Task: estimate the r²SCAN result for SrSn [No. 63].
Answer: volume-specific absorption cross-section σ_abs/V of a small sphere in H₂O (400–700 nm) 13 μm²/μm³ and volume-specific absorption cross-section σ_abs/V of a small sphere in H₂O (700–1350 nm) 4.1 μm²/μm³

Q: What does r²SCAN give for Hf4NiAuP2 [No. 6]?
A: The volume-specific absorption cross-section σ_abs/V of a small sphere in H₂O (400–700 nm) is 13 μm²/μm³ and the volume-specific absorption cross-section σ_abs/V of a small sphere in H₂O (700–1350 nm) is 6.8 μm²/μm³.

Q: What does r²SCAN give for Sc6Mg2CO [No. 225]?
A: The volume-specific absorption cross-section σ_abs/V of a small sphere in H₂O (400–700 nm) is 16 μm²/μm³ and the volume-specific absorption cross-section σ_abs/V of a small sphere in H₂O (700–1350 nm) is 5.6 μm²/μm³.

Q: What does r²SCAN give for SrZnAl2 [No. 63]?
A: The volume-specific absorption cross-section σ_abs/V of a small sphere in H₂O (400–700 nm) is 12 μm²/μm³ and the volume-specific absorption cross-section σ_abs/V of a small sphere in H₂O (700–1350 nm) is 5.7 μm²/μm³.

Task: estimate the r²SCAN result for Ba3Zn2In4 [No. 12].
Answer: volume-specific absorption cross-section σ_abs/V of a small sphere in H₂O (400–700 nm) 18 μm²/μm³ and volume-specific absorption cross-section σ_abs/V of a small sphere in H₂O (700–1350 nm) 4.1 μm²/μm³

Q: What does r²SCAN give for distrontium germanide (Sr2Ge) [No. 194]?
A: The volume-specific absorption cross-section σ_abs/V of a small sphere in H₂O (400–700 nm) is 17 μm²/μm³ and the volume-specific absorption cross-section σ_abs/V of a small sphere in H₂O (700–1350 nm) is 3.0 μm²/μm³.

Q: What does r²SCAN give for Ba2CuZnSn2 [No. 187]?
A: The volume-specific absorption cross-section σ_abs/V of a small sphere in H₂O (400–700 nm) is 21 μm²/μm³ and the volume-specific absorption cross-section σ_abs/V of a small sphere in H₂O (700–1350 nm) is 5.9 μm²/μm³.

Q: What does r²SCAN give for V2CrMn [F-43m]?
A: The volume-specific absorption cross-section σ_abs/V of a small sphere in H₂O (400–700 nm) is 8.8 μm²/μm³ and the volume-specific absorption cross-section σ_abs/V of a small sphere in H₂O (700–1350 nm) is 4.4 μm²/μm³.

Task: estimate the r²SCAN result for TaW4Ir5 [P4/mmm].
Answer: volume-specific absorption cross-section σ_abs/V of a small sphere in H₂O (400–700 nm) 8.6 μm²/μm³ and volume-specific absorption cross-section σ_abs/V of a small sphere in H₂O (700–1350 nm) 5.4 μm²/μm³

Q: What does r²SCAN give for Ca2NiCu [No. 11]?
A: The volume-specific absorption cross-section σ_abs/V of a small sphere in H₂O (400–700 nm) is 23 μm²/μm³ and the volume-specific absorption cross-section σ_abs/V of a small sphere in H₂O (700–1350 nm) is 7.2 μm²/μm³.

Task: estimate the r²SCAN result for Ca3GeN [No. 221].
Answer: volume-specific absorption cross-section σ_abs/V of a small sphere in H₂O (400–700 nm) 7.7 μm²/μm³ and volume-specific absorption cross-section σ_abs/V of a small sphere in H₂O (700–1350 nm) 19 μm²/μm³

Q: What does r²SCAN give for TiNi2Pd3 [No. 65]?
A: The volume-specific absorption cross-section σ_abs/V of a small sphere in H₂O (400–700 nm) is 10 μm²/μm³ and the volume-specific absorption cross-section σ_abs/V of a small sphere in H₂O (700–1350 nm) is 3.4 μm²/μm³.

Task: estimate the r²SCAN result for NbFe2 [No. 227].
Answer: volume-specific absorption cross-section σ_abs/V of a small sphere in H₂O (400–700 nm) 11 μm²/μm³ and volume-specific absorption cross-section σ_abs/V of a small sphere in H₂O (700–1350 nm) 4.0 μm²/μm³

Task: estimate the r²SCAN result for Mg4Ni3In8 [No. 115].
Answer: volume-specific absorption cross-section σ_abs/V of a small sphere in H₂O (400–700 nm) 12 μm²/μm³ and volume-specific absorption cross-section σ_abs/V of a small sphere in H₂O (700–1350 nm) 2.2 μm²/μm³

Task: estimate the r²SCAN result for TiZnSn [No. 65].
Answer: volume-specific absorption cross-section σ_abs/V of a small sphere in H₂O (400–700 nm) 13 μm²/μm³ and volume-specific absorption cross-section σ_abs/V of a small sphere in H₂O (700–1350 nm) 5.2 μm²/μm³

Task: estimate the r²SCAN result for HfTi2NbC4 [No. 10].
Answer: volume-specific absorption cross-section σ_abs/V of a small sphere in H₂O (400–700 nm) 9.8 μm²/μm³ and volume-specific absorption cross-section σ_abs/V of a small sphere in H₂O (700–1350 nm) 9.1 μm²/μm³